DFT results

When trigonal MgCd5STe5 in P3m1, trigonal is calculated with PBEsol, the bulk modulus is 42 GPa.

When tetragonal InSc8 in I4/mmm, tetragonal is calculated with r2SCAN+SOC, the density of states within about 0.4 eV of the Fermi level is 1.568 states/eV per atom.

When monoclinic MgP2O6 in C2/m, monoclinic is calculated with SevenNet-l3i5 (machine-learned potential), the volume is 12.0 Å³ per atom.

When cubic AlCuNiTi in F-43m, cubic (+1% biaxial strain in the (001) plane) is calculated with EAM (force field), the volume is 14.2 Å³ per atom.

When rhombohedral NbSc2LiO6 in R3, rhombohedral (+3% biaxial strain in the (0001) plane) is calculated with MACE-MPA-0 (machine-learned potential), the energy relative to the unstrained cell is 18.04 meV/atom and the mean in-plane stress, positive in tension is 7.754 GPa.

When Sc4GeSe2Te in P2/m is calculated with HSE06, the volume is 21.7 Å³ per atom.

We ran EV93 on orthorhombic CuSr2O3 in Immm, orthorhombic (-1.2% biaxial strain in the (001) plane) and found that its density of states within about 0.2 eV of the Fermi level is 0.121 states/eV per atom.

We ran PBEsol on trigonal ZnHg2Mg3Te6 in P3m1, trigonal (remark: doubtful) and found that its lattice thermal conductivity along the c axis at 300 K is 1.009 W/(m K).